DFT results

According to HSE06 (partly with r2SCAN force constants) + T-matrix and Boltzmann transport, arsenic at the silicon position in β-N4Si3 (orientationally averaged, 1×10²⁰ cm⁻³ defects in the -3 charge state, As displaced on relaxation into an interstitial–vacancy-like pair, without phonon–carrier scattering) (remark: the same calculation in r2SCAN missed its lab check on dopants that give free carriers; the defect's scattering is probably a little low; this method makes the pure crystal's conductivity far too high) has a phonon thermal conductivity at 300 K with defect-induced force-constant changes but no mass difference of 75.6 W/m·K.
At the r2SCAN+rVV10//rev-vdW-DF2 level, Cu(P(CH3)3)Cp adsorbed on Al-terminated θ-CuAl2(001) precovered with 2.7 CH3CH(CH2)CH3 per nm² (slab area 1.83 × 10⁻¹⁴ cm² per cell) (remark: the same calculation in rev-vdW-DF2 missed its lab check on clean surfaces; the search may have missed a lower arrangement of the layer) shows a formation energy (against Cu(P(CH3)3)Cp(g)) of -2.21 eV and an adsorption energy relative to that on the clean surface (positive = destabilized) of -0.43 eV.
At the rev-vdW-DF2 level, the band of the O-H stretch of hydrogen-bonded OH bonded to two Al (the lower in wavenumber of 2 such; one mode per cell) at the reacting site before the step O-H* + HfCl4 → O-HfCl3* + HCl on amorphous Al2O3 slab bearing 7.2 OH per square nanometer of surface (computational cell 1.1 nm² in area) (remark: such values missed their lab check in r2SCAN+rVV10; one small patch, and a learned potential made the glass; other bonds also changed, which the equation doesn't show) shows a harmonic wavenumber of 3226 1/cm.
At the HSE level, bismuth at the zirconium position in monoclinic O2Zr (charge 0, spin 1/2, about C1 symmetry, nucleus: Bi with 7 O at 2.13 to 2.43 Å, part of the defect and with the most spin) (remark: this charge is never the stable one) shows a Voronoi atomic spin population ρ of 0.234 electrons, an atomic s spin population ρ_s (PAW sphere) of 0.262 electrons, a p-projected spin magnetization within the atom's PAW sphere of -0.015 electrons and an atomic d spin population ρ_d (PAW sphere) of -0.002 electrons.
According to r2SCAN + transition-state theory with a kT/h prefactor, a Si3≡Si• dangling bond near the HfSiO4/Si(001) interface (0.6 Å into the Si from interface 1, the upper (001) face of Si against HfSiO4, total charge 0, reaction: Si-H + HF → Si-F + H2) (remark: one path at one site in one model; not checked against measurements) has a base-10 logarithm of the zero-point-corrected forward rate in s⁻¹ at 125 °C of -2.2, a base-10 logarithm of the zero-point-corrected forward rate in s⁻¹ at 400 °C of 4.2, a common logarithm of the zero-point-corrected back-reaction rate in s⁻¹ at 125 °C of -7.4 and a common logarithm of the zero-point-corrected back-reaction rate in s⁻¹ at 400 °C of 1.1.
At the DD-r2SCAN level, the oxygen interstitial complexed with a silicon-on-carbon antisite in 4H-CSi (C_h site, net magnetic moment 1 μB when the charge is -1 and 0 μB when it is -2) (remark: one charge is never the lowest (negative U)) shows a ΔQ (-1/-2) of 1.99 amu^½ Å and a ΔR_max between charge states -1 and -2 of 0.25 Å.
At the HSE06 on r2SCAN+rVV10 geometries level, Mg-Ge codoped zincblende GaN with 16.7% and 16.7% of the cations replaced, respectively (zero external stress, random alloy modelled by one Ga32Mg8Ge8N48 SQS) (remark: not checked against measurements) shows a ΔE vs. wurtzite (B4) of 5.7 meV per formula unit.
At the LAK on r2SCAN geometries level, an H atom (of a hydroxyl; nearest O at 0.982 and 1.95 Å; its O has In at 2.11 Å (which has 5 O), Ga at 2.15 Å (5 O), In at 2.33 Å (6 O)) at interstitial H (charge -1; as a hydroxyl; nearest metals Ga at 2.4 Å, Ga at 2.5 Å, In at 2.6 Å, In at 2.9 Å and Ga at 3.3 Å) in amorphous InGaZnO_x (In/Ga/Zn molar ratio 3/2/1) (remark: such values missed their lab check, which had only other elements; a learned potential made the glass; metals trap two of the electrons, and in HSE06 such forms are almost never as stable as charge +1) shows a C_Q(²H) of 0.240 MHz and an EFG tensor asymmetry of 0.03.